Compound; Space group; System; Theory; Remark; Result
normal-density amorphous SiO₂ generated by bond switching; -; reaction Si-O + H2 → Si-H + H-O of one molecule with one Si-O bond, minimum from a search over such bonds; r2SCAN on r2SCAN+rVV10 geometries; "barely checked against measurements; the glass is a bond-switching model; probably about 0.2 eV too low, to judge by coupled cluster on molecules; the attacked bond doesn't fully break"; transition-state energy (relative to the free gas and the empty glass) 1.95 eV
iridium monosilicide (IrSi); No. 62; Pd_Ir, chemical potentials bounded by the elemental phases or spontaneous vacancy formation, competing compounds not considered; RPBE on r2SCAN geometries; not checked against measurements; "solution energy (Ir-rich, Pd from bulk Pd) -0.07 eV; solution energy (Si-rich, Pd from bulk Pd) -1.40 eV"
sinoite (disilicon dinitride oxide); -; Al_Si–F_O pair, charge -1, spin 1/2, about C1 symmetry, nucleus: O with 2 Si at 1.62 to 1.63 Å, 3.9 Å from the atom with the most spin; r2SCAN on HSE06 geometries; this charge is never the stable one; "quadrupole coupling eQVzz/h of ¹⁷O -5.12 MHz; net spin on the atom (in its Voronoi cell) 0.005 electrons"
hydrogen loss from adsorbed CH₃CHCHC (CH₃CHCHC* → CH₂CHCHC* + H*) on the Si/Ti-terminated C54-TiSi₂(131) slab with bulk axes a < b < c; -; -; RPBE//rev-vdW-DF2; not checked against measurements; reaction energy (each species adsorbed separately) 0.20 eV
3C-gallium phosphide; -; Hf_Ga, charge 0, spin 1/2, about D2 symmetry, nucleus: P with 4 Ga at 2.35 to 2.36 Å, 5.97 Å from the atom with the most spin, mean of 4 alike; DFT-HSE06; the isotropic part lacks core polarization; "principal ³¹P hyperfine value (smallest in size) 6.09 MHz; principal ³¹P hyperfine value (middle in size) 6.20 MHz; principal ³¹P hyperfine value (largest in size) 8.06 MHz"
Al₇N₈Sc; No. 8; Pdᵢ, ordered phase of the alloy; DFT-HSE06; "a lower state may be missing; less sure for a partly filled d or f shell; the host's gap may be too narrow; this method missed its lab check"; "transition level above valence band (+2/+1) 1.14 eV; transition level below conduction band (+2/+1) 4.21 eV"
the aqueous cleavage of the In-P bond of In(OH)2(H2O)-PH2 (a cluster model of InP) by HF; -; 2 further explicit waters, etchant at 1 mol/L, a path on which the metal first binds the new group; r2SCAN-D4/SMD//B3LYP-D4; "this method missed its lab check; includes the metal's uptake of water; the metal may hold too few waters"; Gibbs energy of the product complex relative to the separated reactants (25 °C) 2.0 kJ/mol
stepped 4H-SiC(0001̄) surface with bilayer steps, H-terminated except at the reaction site; -; "reaction BH2* → BH* + H* (decomposition of an adsorbed fragment; the group's H moves to a surface Si atom that is two bonds from its site) at two neighbouring atoms of a step's edge (Si-BH2 and bare Si), in-plane supercell area 2.62 nm²"; ωB97M-V//r2SCAN+rVV10 with a CCSD(T) cluster correction; "r2SCAN+rVV10 missed its lab check on barriers; a higher saddle may lie on the way"; "activation barrier 0.68 eV; reverse barrier 0.30 eV"
clean Au(111); -; ordered monolayer of the phosphonic acid C6H7O3P (R-PO(OH)2 → RPO3* + H2, R = phenyl), molecules packed at 3.43 per nm², 1 to a cell; r2SCAN+rVV10 on rev-vdW-DF2 geometries; "not checked against measurements; without the herringbone reconstruction"; "reaction energy per molecule (from the uncoated surface and the gas, negative if favourable) 0.82 eV; work function of the uncoated surface 5.28 eV"
niobium carbide (NbC); No. 225; migration of the F interstitial, between jumps F replaces a lattice C and forces it out, taken at the rate-limiting saddle for 3D migration, where F adjoins 1 C and 3 Nb and host C lies off the regular sites; DFT-r2SCAN; -; "vibrational energy ħω of F in the fixed host (lowest of three modes) 37 meV; vibrational energy ħω of F in the fixed host (middle of three modes) 54 meV; vibrational energy ħω of F in the fixed host (highest of three modes) 54 meV"
amorphous phase of In-Ga-Zn-O with 3:1:1 cation stoichiometry; -; "O atom (neighbours Ga at 1.88 Å (which has 4 O), Zn at 2.14 Å (4 O), In at 2.14 Å (5 O), In at 2.18 Å (6 O); 2.6 Å from the defect) at an O vacancy (charge 0; the missing O was bonded to 2 In and 2 Zn; nearest metals Zn at 1.4 Å, Zn at 1.5 Å, In at 2.4 Å, In at 2.6 Å and Zn at 3.6 Å)"; r2SCAN ΔSCF; "not checked against measurements; a learned potential made the glass"; core-level O 1s binding-energy shift (relative to its element's mean in the defect-free film) 0.47 eV
TiN; Fm-3m; cleavage through a sheet of Ni on Ti sites in the (100) plane, 2.79 Ni per nm² or 1 per 4 primitive cells of the plane, neutral cell, cut between atomic planes 2.12 Å apart, with Ti and N outermost on both sides; RPBE on rescaled r2SCAN geometries; not checked against measurements; "change in the relaxed work of separation per Ni atom (its segregation energy from the crystal to the new surface, negative if it embrittles) -0.30 eV; relative change in the relaxed work of separation (from the pure crystal's) -6.4 %; relaxed work of separation (both faces together) 1.913 J/m²"
rearranged form of bare monoclinic HfO2(001), then modified (O replaced by 2 Cl: 2.8 per nm²); -; recoil ejection of HfCl from the surface, kick along the outward normal to the group HfCl as a whole with ligands that it shared with its neighbours, which has 4 Hf-O, 1 Hf-Cl and 1 Cl-Hf bonds to the surface and whose Hf lies 3.39 Å below the highest atom, 1.06 nm² cell at 0 K; RPBE on r2SCAN geometries; not checked against measurements; frozen-atom removal energy (to take neutral HfCl far away with every atom frozen) 18.31 eV
Cl interstitial in 1:1:2 (In:Ga:Zn) amorphous In-Ga-Zn oxide; -; -; DFT-r2SCAN; "a learned potential made the glass; not checked against measurements; a lower hop is often missed; one hop doesn't show how mobile it is"; standard deviation over sites of the lowest single-hop barrier (charge -1, Cl moves to another place) 0.50 eV
amorphous phase of In-Ga-Zn-O with 2:1:2 cation stoichiometry; -; "Ga atom (bonded to 5 O; to 4 O without the defect; 3.36 Å from the defect) at an O vacancy holding two H (charge 0; as two H on metals; the missing O was bonded to 2 In and 1 Zn; nearest metals Zn at 2.0 Å, In at 2.1 Å, Zn at 2.9 Å, In at 3.1 Å and Zn at 3.4 Å)"; LAK on r2SCAN geometries; "such values missed their lab check; a learned potential made the glass; includes a lasting rearrangement of the glass"; quadrupole coupling C_Q of ⁷¹Ga -13.0 MHz
a-In-Zn-O (cation ratio In:Zn = 1:5); -; "Zn atom (bonded to 4 O; 3.32 Å from the defect) at interstitial H (charge -1; as H on metal; nearest metals Zn at 1.6 Å, Zn at 1.7 Å, Zn at 2.4 Å, Zn at 2.5 Å and In at 3.1 Å)"; DFT-r2SCAN; "such values missed their lab check; a learned potential made the glass; usually not the lowest form at this charge; the sign means little, as η is near 1"; "quadrupole coupling C_Q of ⁶⁷Zn 25.4 MHz; field-gradient asymmetry η 0.91"
amorphous InGaZnO4 of low density (4.75 g/cm³); -; "O atom (neighbours Ga at 1.89 Å (which has 4 O), Zn at 2.00 Å (2 O), Zn at 2.13 Å (4 O), In at 2.21 Å (5 O); 2.5 Å from the defect) at an O vacancy (charge 0; the missing O was bonded to 2 In and 1 Zn; nearest metals Zn at 1.6 Å, In at 1.9 Å, In at 2.5 Å, Ga at 3.0 Å and Ga at 3.5 Å), 1 eV broadening, energy scale calibrated to ZnO's measured peak"; LAK with a full core hole on r2SCAN geometries; "not checked against measurements; a learned potential made the glass"; "peak cross-section of the O K-edge absorption (1st of 3 peaks) 0.73 Mb; peak cross-section of the O K-edge absorption (2nd of 3 peaks) 1.04 Mb; peak cross-section of the O K-edge absorption (3rd of 3 peaks) 0.39 Mb"
clean Mo(110); -; "band of the antisymmetric stretch of H bonded to Mo and Si (mixed with the symmetric stretch of H bonded to Mo and Si; 4 modes per cell) at the reacting site after the step Si2H6 → SiH3* + SiH3*, 1.1 nm² per periodic cell"; r2SCAN+rVV10; "such values missed their lab check in r2SCAN+rVV10; the product may have lower forms"; "harmonic wavenumber (intensity-weighted mean) 1003 cm-1; harmonic wavenumber with D in place of H 720 cm-1"
hydroxyl-terminated hexagonal La₂O₃(0001) with a surface OH density of 10.0 nm⁻²; -; "band of the bend of OH bonded to three La (the highest in wavenumber of 3 such; one mode per cell) at the reacting site before the step O-H* + MoO2Cl2 → O-MoO2Cl* + HCl, 1.2 nm² per periodic cell"; r2SCAN+rVV10; "such values missed their lab check in r2SCAN+rVV10; one of several forms of this termination"; "harmonic wavenumber 730 cm-1; harmonic wavenumber with D in place of H 527 cm-1"
wurtzite aluminum nitride; No. 186; Sc_Al–Y_Al pair, charge -1, spin 1/2, about C1 symmetry, nucleus: Al with 4 N at 1.85 to 1.90 Å, 5.4 Å from the atom with the most spin; PBEsol on HSE06 geometries; "rough, as it's sensitive to the k-mesh; the isotropic part lacks core polarization"; "isotropic ²⁷Al hyperfine coupling a 23.2 MHz; axial ²⁷Al hyperfine coupling b (A∥ = a + 2b) 0.46 MHz"
HZO (HfZrO₄); No. 7; C_O–Mg_Hf pair, polar orthorhombic phase, Hf and Zr in alternate (001) planes, charge -1, spin 1/2, on the O site with 2 Hf and 1 Zr at a mean 2.11 Å, about C1 symmetry, nucleus: Mg with 6 O at 1.96 to 2.44 Å and 1 C at 2.33 Å, part of the defect, 2.33 Å from the atom with the most spin; PBEsol on HSE06 geometries; the isotropic part lacks core polarization; "isotropic ²⁵Mg hyperfine coupling a 1.47 MHz; axial ²⁵Mg hyperfine coupling b (A∥ = a + 2b) -0.36 MHz"
boundary diffusion of S along the Σ5 (001) TGB in face-centered cubic Rh; -; -; DFT-PBEsol; the same calculation in r2SCAN missed its lab check; "migration barrier of the pair of substitutional S and a vacancy on Rh sites (along [310]) 0.97 eV; migration barrier of the pair of substitutional S and a vacancy on Rh sites (along [-130]) 0.99 eV; migration barrier of the S interstitial or interstitialcy (along [310]) 1.07 eV; migration barrier of the S interstitial or interstitialcy (along [-130]) 1.05 eV"
diamond (carbon); -; Si_C–Vac_C pair, total spin moment of 1 μB in the +1 charge state and 2 μB in the 0 charge state; DFT-r2SCAN; "one charge would lose its carrier to a band; such energies were too low in their lab check"; vertical emission energy if radiative (electron capture at charge +1) 4.35 eV
P on Si's site near the interface of SiO2 on the polar faces of 4H-SiC; -; 2.3 Å into the amorphous SiO2 from interface 2, the C face, (000-1), of 4H-SiC against SiO2, at a site bonded to 1 C + 3 O; DFT-HSE06; "one site in one model; one charge is only metastable; its depth differs with its charge; this method missed its lab check; includes rebonding"; mass-weighted displacement ΔQ between the charge states (+1/-1) 8.4 amu^½ Å